Computed values

an extra Si atom in amorphous W39Si23N38, relaxed from the largest voids, mean over sites by RPBE on r²SCAN geometries (remark: not checked against measurements; a learned potential made the glass; the glass settled further at some sites) => solution energy (against bulk Si) -0.07 eV
germanium in Fd-3m, Ge-site W impurity at the 30-degree Shockley partial dislocation, Burgers vector 1/6⟨112⟩, line along ⟨110⟩, glide plane (111), core structure: glide set, with its core atoms paired along the line, one defect per 16.1 Å of line by r2SCAN => distance from W to its nearest atom (at the core, charge 0) 2.48 Å, Löwdin charge of W (at the core, charge 0) 0.55 e, Hirshfeld moment of W (at the core, charge 0) 1.57 μB, distance of its best site from the core's centre (charge 0) 4.4 Å, excess Voronoi volume of its best site in the clean core (charge 0) 0.3 %